First-principles data

The reaction O-H* + Ru(EtCp)2 → O-Ru(EtCp)* + EtCpH (Ru(EtCp)2 = bis(ethylcyclopentadienyl)ruthenium) at a full inhibitor layer of acetylacetone (enol) (bound by Hacac → C5H7O2* + H*; 0.7 per nm²) on amorphous SiO2 with 4.1 OH per nm² (1.45 nm² cell, gas at 10 Pa) was studied in transition-state theory on HSE06-D3(BJ)//r²SCAN+rVV10 (remark: not checked against measurements; one patch of a glass that a learned potential made; the product can fall back, so it assumes a further step that takes 1 s; the slab has a lower form; with estimated vibrations), where its log10 of net reaction events per site per second at 150 °C, disregarding competing reactions equals -16.7, its log10 of net reaction events per site per second at 250 °C, disregarding competing reactions equals -16.2 and its log10 of net reaction events per site per second at 350 °C, disregarding competing reactions equals -13.7.